DFT results

Calculations on Mg3Y3ZnSi2 (P-62m) with PET-MAD-S 1.6 (machine-learned potential) yield a volume of 21.6 Å³/atom.